Within rev-vdW-DF2//r2SCAN+rVV10, the reaction [C4H10N]* + MoCl5 → Cl* + [C4H10N]MoCl4* at a full inhibitor layer of butylamine (bound by BuNH2 → C4H10N* + ½ H2; 5.9 per nm²), less one molecule per cell, on clean Mo(110) surface (in-plane cell area 1.54 nm²) (remark: not checked against measurements; the top may be a constrained point on the way into the layer) is found to have a transition-state energy referenced to the reactants at infinite separation of -0.95 eV.

gaseous PtCl2⁺ (quartet, cation of: platinum dichloride) was studied in ωB97X-D3(BJ), where its net atomic charge of platinum in the Hirshfeld scheme equals 0.75 e, its Hirshfeld charge q(Cl) per atom equals 0.12 e, its net Hirshfeld spin population at the Pt site equals 1.82 and its Hirshfeld spin density on each chlorine atom equals 0.59.

Within r2SCAN+rVV10, the etch step (*N)2(*NH)SiF + CH3F(g) → (*N)2SiF2 + *NH(CH3) (CH3F breaking the Si-N back bond (to *NH)) on β-Si3N4(0001) with a mixed termination of 6.0 NH and 6.0 F per nm² (A_cell = 1.50 nm²) is found to have a ZPE correction to Ea (adsorbed state → TS) of -0.03 eV, a ZPE correction to ETS (referenced to the separated reactants) of 0.01 eV, a ZPE correction to the reactant adsorption energy of 0.04 eV and a zero-point energy correction to the reaction energy relative to the separated reactants of 0.12 eV.

Within DFT-HSE06, Fe on Mg's site in MgO (space group Fm-3m) (remark: this method missed its lab check) is found to have a minimum stable charge q_min of -1 e.

Within DFT-HSE06, 4% biaxially tensile-strained free-standing ML 2H-MoS2 containing one Cl_S defect (remark: depends on the cell's size; not checked against measurements) is found to have a formation energy for q = 0, chemical potentials from Cl2 gas and α-S of 1.00 eV.

Within DFT (LDA), polar orthorhombic (Pca21) Hf0.5Zr0.5O2 with La on 6.25% of the cation sites, Sc on 6.25% of the cation sites and compensating vacancies on 3.12% of the O sites (stress-free, one quasi-random Hf14Zr14La2Sc2O62 cell) (remark: not checked against measurements; the polar phase is strongly distorted) is found to have a BH of 215 GPa and a Hill average of the shear modulus, μH of 88 GPa.

the electron-induced dipolar dissociation of gaseous TaF5(AsH3) into F⁻ and TaF4(AsH3)⁺ was studied in PBE0-D3(BJ)//ωB97X-D3(BJ) (remark: not checked against measurements), where its Eth (thermochemical, 0 K) equals 9.41 eV.

Within transition-state theory on rev-vdW-DF2//r2SCAN+rVV10, the reaction O-H* + HfCl4 → O-HfCl3* + HCl at a full inhibitor layer of 2,2,6,6-tetramethyl-3,5-heptanedione (enol) (bound by Hthd + OH* → C11H19O2* + H2O; 1.7 per nm²), less one molecule per cell, on amorphous HfO2 surface with an OH density of 6.7 nm⁻² (1.19 nm² periodic slab, gas held at 10 Pa) (remark: not checked against measurements; an unconfirmed saddle; one patch of a glass that a learned potential made; with estimated vibrations) is found to have an activation energy for reaction out of the adsorbed state from the Arrhenius equation at 250 °C of 0.55 eV, a log k (base 10, k in s⁻¹) for the surface reaction from the adsorbed state at 250 °C of 7.8 and a log10 of the reactive sticking probability at 250 °C of 0.0.

Within ωB97M-V//ωB97X-D3(BJ), the gas-phase dissociation PCl2(NHMe)⁺ → PCl(NHMe) + Cl⁺ (remark: not checked against measurements) is found to have a 0 K dissociation energy of 7.70 eV.

the aqueous half-reaction [RuOF3(OH)(H2O)] + 2 e⁻ ⇌ [RuF3(OH)3]²⁻ was studied in ωB97M-V/SMD//B3LYP-D4 with 12 explicit outer waters (remark: the method's mean absolute error on like measurements is 0.19 V; a closed shell was kept, though an open one is lower), where its standard redox potential (vs. SHE) equals 1.66 V.

the Σ7 (321)[-111] symmetric tilt grain boundary in fcc Al (pulled along its normal at 0 K with the lateral lattice held, 52-site bicrystal 4.9 Å across at its narrowest with boundaries 14 Å apart, 450 eV cutoff, strain counted from the clean bicrystal's length) was studied in DFT-r2SCAN (remark: not fully relaxed), where its largest void radius r_void to the nearest atomic center at ε = 18% equals 2.9 Å and its largest lateral slip between neighbouring atoms (at 18% strain) equals 1.7 Å.

Within harmonic transition-state theory on optB88-vdW//rev-vdW-DF2, SiCl2N(CH3)2* dissociation to SiClN(CH3)2* + Cl* on Si-terminated RhSi(011), a MnP-type structure indexed with b < a < c (remark: the same calculation in rev-vdW-DF2 missed its lab check on barriers) is found to have a log10 of the rate constant of the forward reaction in s⁻¹ at 200 °C of 10.3, a log10 of the rate constant of the forward reaction in s⁻¹ at 300 °C of 10.7, a log10 of the rate constant of the forward reaction in s⁻¹ at 400 °C of 11.1 and a log10 kb (s⁻¹ per site, unit coverages) at 300 °C of 6.6.